reaction Ru(chd)(CO)* → Ru(CO)* + chd* on Ru/Si-terminated CsCl-type RuSi(110), chd: 1,3-cyclohexadiene / RPBE//rev-vdW-DF2 (remark: this method puts whole depositions too far uphill) / reaction energy for separately adsorbed reactants and products 1.20 eV
H-covered Ge(111), reaction H(g) + H* → H2(g) (abstraction by a radical) at a surface Ge atom, 1.25 nm² cell / HSE06-D3(BJ)//r²SCAN+rVV10 with a ωB97M-V cluster correction (remark: not checked against measurements) / overall reaction energy, from separated reactants to separated products -1.45 eV / product-complex energy relative to the separated reactants (products adsorbed, not yet desorbed) -1.48 eV / energy needed to release the adsorbed product into the gas phase 0.03 eV